First-principles data

Calculations on a 2D sheet of Li$_3$ScGa$_2$S$_6$ (lattice parameters set to Li$_3$AlGa$_2$S$_6$ values) with HSE06 yield a theoretical minimum direct energy gap of 3.957 eV.
With SCAN, we obtain for rock-salt KCl a hole eff. mass (directional harmonic avg.) of 1.679 m_e.
With PET-OMAD-S (machine-learned potential), we obtain for CdHgSe$_2$ [P3m1] (+1.2% uniaxial strain parallel to [1-100]) (remark: without LO-TO splitting) an ω$_{max}$(Γ) of 179 cm⁻¹.
Calculations on rock-salt GeS (P = 2.5 GPa) with r2SCAN yield a cell parameter a of 5.328 Å, a mass per unit volume of 4.597 g cm⁻³, an average nearest-neighbor distance of 2.664 Å, a shortest S–neighbor distance in the first coordination shell of 2.664 Å, a maximum distance from S to its first-shell neighbors of 2.664 Å and a volume strain ε$_V$ of -3.330 %. Measurements on GeS (amorphous) at ambient pressure find a density of 3.31 g/cm³ (freshly precipitated powder).
Calculations on NaLiY2Se4 [Cm] (on the lattice of NaLiY2S4) with mBJ yield a hole eff. mass (directional harmonic avg.) of 0.510 m_e.
Calculations on GaAlN$_2$ [P3m1] (-1% isotropic strain within the (0001) plane) with PBE yield a cell parameter a of 3.140 Å, a cell parameter along the c axis of 15.49 Å, a mass per unit volume of 4.695 g cm⁻³, an average nearest-neighbor distance of 1.916 Å, a shortest Al–neighbor distance in the first coordination shell of 1.904 Å and a maximum distance from Al to its first-shell neighbors of 1.910 Å.
With PBEsol, we obtain for Hf$_3$Zr$_2$N$_5$ [R-3m] an atomic volume of 12 Å³/atom.
With r2SCAN+rVV10, we obtain for Ta$_6$GaPb [Pm-3] a mean density of states in a window of roughly ±0.2 eV centred on E$_F$ of 1.280 states/eV per atom.
With Tersoff (force field), we obtain for Ge$_3$Si$_5$ [Cm] (+3% isotropic strain within the (100) plane) a total energy per atom referenced to zero strain of 20.13 meV/atom and a mean in-plane stress (negative in compression) of 4.668 GPa.
With r2SCAN, we obtain for Pb$_2$HfTiO$_6$ [I4mm] (P = 5 GPa) an atomic volume of 13 Å³/atom.
Calculations on YGaS$_3$ [R3c] (P = 0.5 GPa) with PET-OMAD-S (machine-learned potential) yield an atomic volume of 24 Å³/atom.
With LDA, we obtain for TlAl$_2$CAs [P4mm] (+1% isotropic strain within the (001) plane) (remark: doubtful) a mean density of states in a window of roughly ±0.2 eV centred on E$_F$ of 0.103 states/eV per atom.
With rev-vdW-DF2, we obtain for MoSeTe [P-6m2] (+5.4% shear strain between [11-20] and [1-100]) an average nearest-neighbor distance of 2.623 Å, a shortest Mo–neighbor distance in the first coordination shell of 2.543 Å and a maximum distance from Mo to its first-shell neighbors of 2.735 Å.
With GLLB-SC, we obtain for Ga$_2$PAs [Pm] (-1.2% isotropic strain within the (010) plane) a hole eff. mass (directional harmonic avg.) of 0.212 m_e.
With PBE, we obtain for In$_3$ScO$_6$ [R3] (+1.5% shear deformation between [1-100] and [11-20]) a total energy per atom referenced to zero strain of 0.588 meV/atom and a τ of 0.978 GPa.
With PBEsol, we obtain for K$_3$Ta$_2$NbO$_9$ [P4/mmm] (+4.5% shear deformation between [100] and [001]) an average nearest-neighbor distance of 2.144 Å, a shortest Ta–neighbor distance in the first coordination shell of 1.992 Å and a maximum distance from Ta to its first-shell neighbors of 1.994 Å.